{"formula": "gaseous MoCl(NMe2)", "case": "name: chloro(dimethylamido)molybdenum", "xc": "ωB97M-V//ωB97X-D3(BJ)", "remark": "not checked against measurements", "ionization energy without geometry relaxation [eV]": 7.48, "first adiabatic ionization energy [eV]": 6.90, "electron affinity at the fixed neutral geometry [eV]": 0.82}
{"formula": "LaCu2", "sg": "P6/mmm", "case": "r2SCAN structure", "xc": "r2SCAN + spin-orbit coupling", "G/A (ballistic) across (0001) [×10¹⁵ S/m²]": 0.508, "G/A (ballistic) across (10-10) [×10¹⁵ S/m²]": 0.689, "G/A (ballistic) across (11-20) [×10¹⁵ S/m²]": 0.714, "G/A (ballistic) across (10-11) [×10¹⁵ S/m²]": 0.645}
{"formula": "a Ge vacancy near the interface of pseudomorphic Si0.75Ge0.25 on Si(001)", "case": "2.1 Å into the Si0.75Ge0.25 from interface 1, at a site bonded to 4 Si", "xc": "HSE06", "remark": "one site in one model; one charge is only metastable; a nearby site is lower; a lower state of another sort isn't counted; this method missed its lab check", "defect level above the Si0.75Ge0.25 VBM for a change of charge from +2 to +1 with atoms frozen in the initial-state geometry [eV]": -0.06, "lattice relaxation energy following the vertical +2 → +1 transition [eV]": 0.13, "ΔQ = (Σ mi ΔR_i²)^½ between charge states +2 and +1 [amu^½ Å]": 3.6}
{"formula": "the gas-phase dissociative ionization e⁻ + HfEtCl → HfEt + Cl⁺ + 2 e⁻", "xc": "CCSD(T)//ωB97X-D3(BJ)", "remark": "not checked against measurements; the spin-orbit correction may lower a closed shell slightly too much", "thermochemical threshold at 0 K [eV]": 18.20}
{"formula": "gaseous Fe(iPr-amd)2", "case": "iPr-amd: N,N'-diisopropylacetamidinato", "xc": "PBE0-D3(BJ)", "shortest Fe–N bond distance between the central atom and a ligand [Å]": 2.032, "upper end of the range of central Fe to ligand N distances [Å]": 2.037, "IAO net atomic charge on the central iron atom [e]": 1.20, "Q_Bader of the central Fe [e]": 1.30}
{"formula": "bare Si(001)-2×1", "case": "band of the bend of SiH bonded to C and two Si (mixed with the skeletal bend at C bonded to four Si; antisymmetric Si-C stretch of C bonded to four Si; the lower in wavenumber of 2 such; 2 modes per cell) at the reacting site after the step SiH2Cl2(g) → SiHCl2* + H* (at the two atoms of one dimer (bare Si and bare C)), supercell cross-section 2.4 nm²", "xc": "r2SCAN+rVV10", "remark": "the product may have lower forms; less sure, as it couples to atoms that were held", "harmonic vibrational frequency (intensity-weighted average) [1/cm]": 632, "ν̃_harm with H replaced by ²H [1/cm]": 569}
{"formula": "Ta–Bi pair (neutral atoms, isolated)", "case": "classical trajectories on the repulsive branch of the lowest potential curve found, at the stated c.m. energy", "xc": "scalar-relativistic ωB97M-V", "remark": "not checked against measurements", "diffusion cross-section Q⁽¹⁾ at E = 100 eV [Å²]": 6.09, "diffusion cross-section Q⁽¹⁾ at E = 300 eV [Å²]": 3.96, "diffusion cross-section Q⁽¹⁾ at E = 1000 eV [Å²]": 2.31, "diffusion cross-section Q⁽¹⁾ at E = 3000 eV [Å²]": 1.34}
{"formula": "germanium", "case": "Mo in an interstitial position, at the chemical-potential limit giving the lowest formation energy, Δμ(Mo) = -0.43 eV (elemental reference)", "xc": "r2SCAN with HSE06 band edges", "remark": "an unsure finite-size correction; a lower state may be missing; not checked against measurements", "ΔEf(q = +1) with the Fermi energy at the VBM [eV]": 3.98, "ΔEf(q = 0) with the Fermi energy at the VBM [eV]": 4.35, "ΔEf(q = -1) with the Fermi energy at the VBM [eV]": 5.32, "ΔEf(q = -2) with the Fermi energy at the VBM [eV]": 6.62, "E_form (EF at midgap) [eV]": 4.35}
{"formula": "beta-Si3N4", "sg": "P63/m", "case": "P on Si's site next to a vacancy of N, in its lowest form at each charge", "xc": "r2SCAN", "remark": "not checked against measurements", "V_rel (q = +2, EF = VBM) [Å3]": -1.7, "defect relaxation volume in charge state +2 at EF = E_CBM [Å3]": 2.9, "slope of defect formation energy vs. (001) biaxial tensile strain, charge state +2, Fermi level at VBM [meV/%]": -80, "dE_f/dε for uniaxial stress ∥ [100] (ε > 0 in tension, q = +2, EF = E_VBM, min. over orientations) [meV/%]": -89, "max. dE_f/dε over orientations (uniaxial stress ∥ [100], tensile ε > 0, q = +2, EF = E_VBM) [meV/%]": 72}
{"formula": "N(CH3)3 transfer from adsorbed Al(N(CH3)3) to the W(110) surface leaving a bare Al adatom", "xc": "RPBE//rev-vdW-DF2", "remark": "the barrier may be too low, as DFT didn't follow the whole path", "ETS − EIS, with the adsorbed reactant as initial state [eV]": 1.14}
{"formula": "Si at the Σ3 (112)[1-10] symmetric tilt grain boundary of bcc Mo", "case": "one segregated atom for every 0.73 nm² of boundary", "xc": "PBEsol", "remark": "only its sign in r2SCAN was checked against measurements", "Rice-Wang strengthening energy per solute atom (positive = strengthening, negative = embrittling), solute in its most stable site on either fracture surface [eV]": -1.16}
{"formula": "1,3-butadiene adsorbed on α-cristobalite SiO2(101) with 4.9 single silanols per nm²", "case": "molecularly adsorbed at 0.61 per nm²", "xc": "r2SCAN+rVV10", "shortest adsorbate-surface C(ads)···H(surf) contact (non-bonded) [Å]": 2.23}
{"formula": "gaseous NHF2", "case": "name: difluoroamine", "xc": "CCSD(T)//ωB97X-D3(BJ)", "remark": "not checked against measurements", "first adiabatic ionization energy [eV]": 11.26, "EA_ad (anion is a loosely bound fragment complex) [eV]": 1.88, "VDE (fragmented anion, loosely held together) [eV]": 4.39}
{"formula": "aqueous reaction with reactants NH3 and SiH2(SiH3)2 and products SiH(NH2)(SiH3)2 and H2", "case": "un-ionized molecules at 1 M in pure water, without explicit solvation", "xc": "ωB97M-V/C-PCM//B3LYP-D4", "remark": "checked against only a few measurements", "ΔG at 25 °C [kJ mol⁻¹]": -7.8}
{"formula": "Al–Ge co-doped polar o-phase Hf0.5Zr0.5O2 (Pca2_1) with Al on 12.5% and Ge on 6.25% of cation sites, compensated by vacancies on 3.12% of O sites", "case": "zero stress, single Hf13Zr13Al4Ge2O62 SQS, single domain, axis 1 ∥ long axis, axis 3 ∥ P (fluorite reference)", "xc": "PBEsol", "remark": "not checked against measurements; the polar phase is strongly distorted", "piezoelectric stress constant e33 [C/m2]": -1.60, "piezoelectric stress constant e31 [C/m2]": -1.68, "piezoelectric stress constant e32 [C/m2]": -1.27, "piezoelectric stress constant e15 [C/m2]": -0.26, "piezoelectric stress constant e24 [C/m2]": 0.29}
{"formula": "acid dissociation [TaF5(OH)]⁻ ⇌ [TaOF5]²⁻ + H⁺ in aqueous solution", "xc": "ωB97M-V/C-PCM//B3LYP-D4 with no outer waters and a literature proton hydration energy", "remark": "the same calculation in ωB97M-V/SMD missed its lab check", "ionisation constant pKa at 25 °C": 9.6}
{"formula": "Pt3/MoS2 monolayer, freestanding, with 1 in 16 top S atoms vacant", "case": "most favorable adsorption geometry found, cluster unreacted with the surface", "xc": "r2SCAN+rVV10", "remark": "this method missed its lab check", "energy per atom relative to the bulk metal [eV]": 1.47, "per-atom atomisation energy of the adsorbed cluster into gas-phase atoms, leaving the clean slab [eV]": 4.64}
{"formula": "indium gallium zinc oxide", "sg": "R3m", "case": "Ag-for-Zn substitution", "xc": "r2SCAN", "r_min(Ag–O), charge state q = +1 [Å]": 2.00, "Ag off-site displacement, q = +1 [Å]": 0.15, "r_min(Ag–O), charge state q = 0 [Å]": 2.08, "Ag off-site displacement, q = 0 [Å]": 0.08, "r_min(Ag–O), charge state q = -1 [Å]": 2.16, "Ag off-site displacement, q = -1 [Å]": 0.30}
{"formula": "SrTiO3-based perovskite alloy with 1 Sc on the Ti sublattice and 1 F on the O sublattice per 8 formula units", "case": "T = 0 K, single domain, strain fixed at the zero-stress geometry, most favorable configuration found, SG Cm, pseudocubic a ≤ b ≤ c", "xc": "PBEsol", "remark": "the same calculation in r2SCAN+rVV10 missed its lab check; a very soft mode makes the permittivity uncertain along one axis; the cell is polar, so this may be a frozen ferroelectric's response; omits the quantum motion that keeps real SrTiO3 non-polar", "lowest principal static k-value": 71.2, "middle eigenvalue of the static dielectric tensor": 188, "largest principal component of the total (electronic + ionic) static dielectric tensor": 530}
{"formula": "monoclinic P21/c ZrO2 doped with 6.25% Ce on the cation sites", "case": "in-plane lattice fixed to the polar phase's (111) plane at +2% biaxial strain, most stable orientation of this phase, one Zr30Ce2O64 special quasirandom structure", "xc": "r2SCAN+rVV10", "theoretical density [g cm⁻³]": 6.092, "effective frequency of the polar lattice vibrations [1/cm]": 329}
{"formula": "gaseous GaC4Cl2H10N in the saturated vapor over solid Ga2(NHtBu)2Cl4", "case": "molecular crystal, space group P21/c, Z = 2 in the primitive cell", "xc": "rev-vdW-DF2", "remark": "this method missed its lab check on differences between like compounds; melting and decomposition are ignored; this method overstates metal-organics' vapor pressures, on average over tenfold; a very soft mode may overstate the entropy and pressure; this functional's sublimation energies depend on the pseudopotentials", "mole fraction at T(P_vap = 1 Torr)": 7.2e-07}
{"formula": "ordered Hf0.5Zr0.5O2", "sg": "P21", "case": "Si-for-Hf substitution, ordered alloy", "xc": "HSE06", "remark": "this charge state isn't settled", "r_min(Si–O), charge state q = +4 [Å]": 1.69, "Si off-site displacement, q = +4 [Å]": 0.75, "r_min(Si–O), charge state q = +2 [Å]": 1.67, "Si off-site displacement, q = +2 [Å]": 0.55, "r_min(Si–O), charge state q = 0 [Å]": 1.76, "Si off-site displacement, q = 0 [Å]": 0.27}
{"formula": "Al2Au3Sr", "sg": "Pnma", "case": "r²SCAN geometry, b < c < a setting", "xc": "LAK + Boltzmann transport with a constant mean free path", "remark": "the same calculation in r2SCAN missed its lab check", "apparent carrier concentration from the magnitude of the mean Hall coefficient at 295 K [×10²² cm⁻³]": 1.78, "μH/λ at 295 K (mean free path λ in nm) [cm2/V·s]": 1.54}
{"formula": "the reaction SiBrCl* → SiCl* + Br* on Si/Ti-terminated C54-TiSi2(131) (axes a < b < c)", "xc": "r2SCAN+rVV10//rev-vdW-DF2", "remark": "not checked against measurements", "reaction energy with each species adsorbed separately [eV]": -0.16}
{"formula": "adsorbed titanium cluster of 6 atoms on clean TiC(100)", "case": "lowest-energy structure lying parallel to the surface", "xc": "r2SCAN+rVV10", "closest Ti···Ti contact within the cluster [Å]": 2.57, "nearest-neighbour distance to surface C [Å]": 2.07, "Σq_Bader over the cluster atoms [e]": 4.30, "net spin magnetisation of the cluster by Hirshfeld partitioning [μ_B]": 3.2, "E_adh, frozen free-cluster reference (positive = bound) [eV]": 15.66}
{"formula": "post-reaction complex for the gas-phase ligand metathesis Rh(CH2CHCH2)3 + SiH(CH3)3 → RhH(CH2CHCH2)2 + Si(CH2CHCH2)(CH3)3", "case": "S = 0", "xc": "ωB97X-D3(BJ)", "length of the Rh–C bond that is cleaved in the reaction [Å]": 2.22, "Mayer bond index of the Rh-C bond that the reaction cleaves": 1.02, "length of the Si–H bond that is cleaved in the reaction [Å]": 2.86, "Mayer bond index of the Si-H bond that the reaction cleaves": 0.02, "Rh–H distance (bond formed in the reaction) [Å]": 1.56, "Rh–H Mayer BO (bond made in the reaction)": 0.74}
{"formula": "wurtzite Al0.75Sc0.25N with hafnium substituted on 12.5% of cation sites and a compensating cation-vacancy concentration of 4.17% of cation sites", "case": "zero stress, one Al28Sc12Hf6N48 special quasirandom structure (SQS)", "xc": "HSE06", "longitudinal wave velocity along the c axis at constant electric displacement [km s⁻¹]": 7.50}
{"formula": "palladium monosilicide", "sg": "Pnma", "case": "native Pd interstitial", "xc": "LAK + defect scattering theory", "remark": "not checked against measurements", "Δρ0,avg/c in the dilute limit [μΩ cm per at.%]": 8.32}
{"formula": "free-standing 2H-MoTe2 monolayer with an N interstitial inside the layer", "xc": "dielectric-dependent range-separated hybrid r2SCAN", "remark": "the same atoms are lower as another defect; such values missed their lab check", "trap level Et − Ev (+/0) [eV]": 0.45, "trap depth Ec − Et (+/0) [eV]": 1.46, "ε(+1/0) vs. vacuum [eV]": -4.95}
{"formula": "TiN(111) with a complete O monolayer at the would-be N positions and 1/3 ML of H bound to O", "case": "Cl atom (bonded to Al; accepting an H bond from O; one of 3 alike) of intact adsorbed AlCl3, adsorbed at a surface density of 1.08 × 10¹⁴ per cm²", "xc": "PBEsol ΔSCF on r2SCAN+rVV10 geometries", "remark": "not checked against measurements; an idealized termination", "ΔEB(Cl 2p3/2) relative to Al-bonded Cl in AlCl3 gas with the surface's pre-adsorption work function added [eV]": -3.30}
{"formula": "amorphous Ta2O5 with 4.7 OH/nm²", "case": "reaction O-H* + Ru(EtCp)2 → O-Ru(EtCp)* + EtCpH (Ru(EtCp)2 = bis(ethylcyclopentadienyl)ruthenium) at a full inhibitor layer of bis(dimethylamino)dimethylsilane (bound by SiMe2(NMe2)2 + H* → SiC4H12N* + C2H7N; 3.1 per nm²), 1.27 nm² supercell, gas pressure 10 Pa", "xc": "transition-state theory on rev-vdW-DF2//r2SCAN+rVV10", "remark": "not checked against measurements; from a constrained structure, not a true saddle; one patch of a glass that a learned potential made; the final products' energy is unknown; the slab has a lower form; with estimated vibrations", "common logarithm of the net per-site reaction rate in s⁻¹ at 150 °C, competition from other reactions ignored": -75.1, "common logarithm of the net per-site reaction rate in s⁻¹ at 250 °C, competition from other reactions ignored": -61.2, "common logarithm of the net per-site reaction rate in s⁻¹ at 350 °C, competition from other reactions ignored": -51.7}
{"formula": "hydroxylated monoclinic ZrO2(-111), with 4.5 bridging OH per nm²", "case": "surface Zr atom (bonded to 6 O, and to Cl of the adsorbate; 1.6 Å below the adsorbate-free surface's top heavy atom) beside reacted Cl2 (split into Cl (on Zr) and ClHO (with OH from the slab, on Zr)), coverage 0.75 per nm²", "xc": "HSE06 ΔSCF on r2SCAN+rVV10 geometries", "remark": "its lab check passed, but had no case like this; other products may be lower; less sure for a transition metal in a compound", "Zr 3d5/2 binding energy shift relative to the substrate peak [eV]": -0.30}